Computed values

compound & space group & case & functional & remark & result \\
\hline
ZnInGaO4 & R3m, No. 160 & Be dopant on a Ga site, ordered host, defect charge -1, defect density 1E20/cm³, carrier scattering of phonons omitted, direction-averaged & r2SCAN + T-matrix and Boltzmann transport & this method missed its lab check on dopants that give free carriers; the defect's scattering is probably a little low; the real, disordered material conducts heat much less well; probably a little high, from the phonon mesh & relative reduction in κph (300 K) 15 %; additional thermal resistivity at 300 K 7.0 m K/kW \\
low quartz (SiO2) & - & oxygen divacancy, charge -1, spin 1/2, about C2 symmetry, nucleus: Si with 3 O at 1.66 to 1.68 Å and 1 Si at 2.53 Å, 2.53 Å from the atom with the most spin, mean of 2 alike & PBEsol on HSE06 geometries & - & spin density integrated over the atom's Voronoi cell 0.193 electrons \\
gas-phase dissociative ionization e⁻ + RhCp(chd) → Rh(chd) + Cp⁺ + 2 e⁻ & - & chd: 1,3-cyclohexadiene & ωB97M-V//ωB97X-D3(BJ) & not checked against measurements & thermodynamic threshold energy at 0 K 12.73 eV \\
OH adsorbed on Si(100)-(2×1), with one OH and one H on each dimer, and every OH on the same side of the row & - & non-dissociative adsorption, θ = 0.85 nm⁻² & RPBE-D3//r2SCAN+rVV10 & not checked against measurements; at best metastable, as a reacted form is lower in r2SCAN+rVV10; a bond of the surface opens & ΔE_ads (negative means binding) -2.54 eV \\
alpha-Al2O3 & R-3c & Pd on Al's site, charge +1, atom: Al with 6 O at 1.82 to 2.04 Å, 2.7 Å from the defect & DFT-r2SCAN & - & net Bader charge on Al in the ground state 2.51 e; change in Al Bader charge relative to the perfect crystal 0.00 e \\
SiF3* → SiF2* + F* on the Si/Ti-terminated C54-TiSi2(131) surface (lattice parameters a < b < c) & - & - & rev-vdW-DF2 & not checked against measurements & reaction energy for separately adsorbed reactants and products -0.44 eV \\
reaction Ru(tmm)(CO)3(g) + SiCl4(g) → Ru(s) + SiCl2(g) + 2 C2H2(g) + 3 CO(g) + 2 HCl(g) & - & tmm: trimethylenemethane & optB88-vdW//rev-vdW-DF2 & this method missed its lab check, putting depositions too far uphill & electronic energy change of the reaction, ΔE 9.82 eV; Gibbs free energy change at 200 °C for gaseous reactants and products each at 1 bar 4.79 eV; Gibbs free energy change at 300 °C for gaseous reactants and products each at 1 bar 3.87 eV; Gibbs free energy change at 400 °C for gaseous reactants and products each at 1 bar 2.94 eV \\
β-Si3N4(0001) surface terminated with 6.0 NH2 and 6.0 NH per nm² & - & band of the C-C stretch of CH3 bonded to C (mixed with the wag of CH2 bonded to C and Si; one mode per cell) at the reacting site after the step N-H* + Si(nPr)Cl3 → N-Si(nPr)Cl2* + HCl, in-plane cell area of 1.5 nm² & rev-vdW-DF2 & not checked against measurements; the product may have lower forms & integrated IR absorption intensity per cell, polarised along the surface normal 0.0 km/mol \\
first intermediate in the aqueous cleavage of the Hf-O bond of Hf(OH)3-OAl(OH)2(H2O) (a cluster model of doped or mixed HfO2) by H2O2 (keeping its O-O bond) & - & 3 further explicit waters, etchant at 1 mol/L, a path on which the metal first binds the new group; at this point: with the bond whole and a new group other than water on the metal & B3LYP-D4/C-PCM & - & interatomic distance r(Hf-O) for the bond to the departing group 2.212 Å \\
tetragonal Hf0.5Zr0.5O2:Ge (P42/nmc, Ge at 6.25% of cations) & - & in-plane cell vectors of the polar phase's (111) plane scaled by +3% biaxial strain, own orientation of lowest energy, one special quasi-random Hf15Zr15Ge2O64 cell & DFT-PBEsol & not checked against measurements; the tetragonal cell is distorted, and is tetragonal only on average & shortest edge length of the pseudo-cubic unit cell 5.072 Å; pseudocubic lattice parameter bpc, with apc ≤ bpc ≤ cpc 5.133 Å; max(apc, bpc, cpc) 5.239 Å \\
an O vacancy with added 2 F near the interface of monoclinic HfO2(001) on amorphous SiO2 & - & 0.2 Å into the monoclinic HfO2 from interface 1 & DFT-r2SCAN & one site in one model; shallow levels aren't counted; includes a wider rearrangement of the stack & equilibrium defect charge state for EF at the monoclinic HfO2 VBM 0.00 e; defect charge state favoured when the Fermi level sits at the conduction-band minimum of m-HfO2 -2 e \\
P42/nmc-phase HfO2 whose cation sites are 6.25% In and whose O sites are 1.56% vacant, the vacancies compensating the dopant & - & fully relaxed Hf30In2O63 supercell, one special quasi-random structure & r2SCAN+rVV10 & not checked against measurements; the tetragonal cell is distorted, and is tetragonal only on average & shortest edge length of the pseudo-cubic unit cell 5.057 Å; pseudocubic lattice parameter bpc, with apc ≤ bpc ≤ cpc 5.078 Å; max(apc, bpc, cpc) 5.178 Å \\
H2 adsorbed on Mo/Si-terminated tetragonal MoSi2(110) & - & - & r2SCAN+rVV10//rev-vdW-DF2 & the same calculation in rev-vdW-DF2 missed its lab check & binding energy to the surface (negative if bound) -0.69 eV \\
the gas-phase reaction Ru(dmbd)(CO)3 → Ru(dmbd)(CO)2 + CO & - & dmbd: 2,3-dimethylbutadiene & CCSD(T)//PBE0-D3(BJ) & the same calculation in ωB97M-V missed its lab check & molar reaction enthalpy at 298 K 167.0 kJ mol⁻¹ \\
hydroxylated m-HfO2(-111) slab with 2.3 singly coordinated and 2.3 bridge-bonded OH groups per nm² of surface & - & C atom (bonded to 2 H, C and I) of intact adsorbed EtI, adsorbate coverage of 0.76 per nm² & r2SCAN+rVV10 & - & C-H bond distance 1.09 Å; bonded C–C distance 1.50 Å; C-I bond distance 2.18 Å; Δz above the uppermost heavy atom of the adsorbate-free surface 1.9 Å \\
Ga2O3 with an amorphous structure & - & Ga atom (bonded to 4 O; 2.95 Å from the defect) at an O vacancy holding one H (charge -1; as H on metal; the missing O was bonded to 3 Ga; nearest metals Ga at 1.7 Å, Ga at 1.8 Å, Ga at 2.5 Å, Ga at 3.0 Å and Ga at 3.7 Å) & LAK on r2SCAN geometries & such values missed their lab check; a learned potential made the glass; metals trap two of the electrons, and in HSE06 such forms are almost never as stable as charge +1 & C_Q(⁷¹Ga) 33.2 MHz \\